DFT results

Compound & Case & Method & Remark & Result \\
\hline
hydroxylated hexagonal La₂O₃(0001) slab with a surface OH concentration of 10.0 nm⁻² & butanethiol adsorbed, simulation cell cross-section 1.20 nm² & r2SCAN+rVV10 & not checked against measurements; includes a rearrangement of the surface; the slab has a lower form; the surface has many forms, and lower ones may exist & molecular adsorption energy (negative if bound) -0.82 eV \\
amorphous indium gallium zinc oxide with an atomic ratio of In:Ga:Zn = 1:4:1 & O atom (neighbours Ga at 1.87 Å (which has 4 O), Ga at 1.90 Å (3 O), In at 2.17 Å (6 O); 3.35 Å from the defect) at an O vacancy holding one H (charge 0; as H on metal; the missing O was bonded to 2 Ga and 1 Zn; nearest metals Ga at 1.7 Å, Ga at 2.0 Å, Zn at 2.2 Å, Ga at 3.3 Å and Ga at 3.3 Å) & HSE06 on r2SCAN geometries & a learned potential made the glass; it may ionize in a larger cell; this form is never the stable one in HSE06 & net s spin on the atom (in its PAW sphere) 0.011 electrons; net p spin on the atom (in its PAW sphere) 0.062 electrons \\